## Ca₂PaIr₂ (space group C2/c)
r2SCAN results
principal component of the electric field gradient at the iridium site: 18.8 ×10²¹ V/m²
electric field gradient asymmetry η at the iridium nucleus: 0.87